r2SCAN+rVV10 run on monoclinic Na₂CaUTe₄ in P2/m, no. 10 finished: density of states at the Fermi level with spin-orbit coupling = 0.32 per eV per atom